GGA-PBEsol predicts that LaPtTe (space group P-6m2) has a formation energy of -1.16 eV/atom.